First-principles data

formula	symmetry	case	method	largest displacement of a host atom [Å]
Pt4S2Se3Te3	P1	neutral S interstitial, 24-atom cell	r2SCAN+D3(BJ)	0.754